Calculated properties

According to r2SCAN, orthorhombic Ca7SiN6 (Pbcn, #60) has a density ρ of 3.07 g/cm³, a formation energy ΔEcp relative to the most competing phases of -12 meV per atom and a cohesive energy of the solid of 4.59 eV/atom.
According to r2SCAN+U, cubic ZnNiFe4O8 (F-43m, #216) has a density ρ of 5.23 g/cm³ and a formation energy ΔEcp relative to the most competing phases of 61 meV per atom. As measured, Zn0.5Ni0.5Fe2O4 (alloy, spinel, Fd-3m) has a density of 5.35 g/cm³ (ceramic, 298 K, X-ray density, X-ray diffraction).
According to r2SCAN, rhombohedral CdInSbTe (R3m, #160) has a density ρ of 5.61 g/cm³, a formation energy ΔEcp relative to the most competing phases of 18 meV per atom and a cohesive energy of the solid of 2.46 eV/atom.
At the r2SCAN level, orthorhombic CoNi2B (Pnma, #62) shows a density ρ of 8.40 g/cm³, a formation energy ΔEcp relative to the most competing phases of 55 meV per atom, a cohesive energy of the solid of 5.22 eV/atom and a D(EF) of 0.64 per eV per atom.
At the r2SCAN level, orthorhombic NdIrGe (Pnma, #62) shows a density ρ of 11.29 g/cm³, a formation energy ΔEcp relative to the most competing phases of 11 meV per atom and a D(EF) of 0.56 per eV per atom.
At the r2SCAN+U level, triclinic Zr2MoO6 (P-1, #2) shows a density ρ of 6.08 g/cm³ and a formation energy ΔEcp relative to the most competing phases of 74 meV per atom.
At the r2SCAN level, monoclinic NaBiO2 (C2/c, #15) shows a density ρ of 7.07 g/cm³, a formation energy ΔEcp relative to the most competing phases of -19 meV per atom and a cohesive energy of the solid of 3.74 eV/atom.
According to r2SCAN, V3S (I-42m) has a density ρ of 6.15 g/cm³, a formation energy ΔEcp relative to the most competing phases of 43 meV per atom, a cohesive energy of the solid of 4.86 eV/atom and a D(EF) of 0.76 per eV per atom.
At the r2SCAN+rVV10 level, monoclinic BiSc3S6 (P2_1/m, #11) shows a density ρ of 4.29 g/cm³, a formation energy ΔEcp relative to the most competing phases of 35 meV per atom and a cohesive energy of the solid of 5.10 eV/atom.
At the r2SCAN level, Pt2RhGe (I4/mcm) shows a density ρ of 15.92 g/cm³, a formation energy ΔEcp relative to the most competing phases of 71 meV per atom, a cohesive energy of the solid of 5.46 eV/atom and a D(EF) of 0.67 per eV per atom.
According to r2SCAN, rhombohedral Hf2ZrC2 (R-3m, #166) has a density ρ of 10.32 g/cm³, a formation energy ΔEcp relative to the most competing phases of 45 meV per atom and a D(EF) of 0.50 per eV per atom.
According to r2SCAN, cubic Ce3IrI3 (I4_132, #214) has a density ρ of 6.61 g/cm³, a formation energy ΔEcp relative to the most competing phases of -23 meV per atom and a cohesive energy of the solid of 4.63 eV/atom.